Ta(NMe2)5 adsorbed on Ru(0001), with a quarter layer of O in hcp hollows (2×2), undissociated, 0.99 molecules/nm² | rev-vdW-DF2 | minimum H-Ru distance between adsorbate H and surface Ru 1.97 Å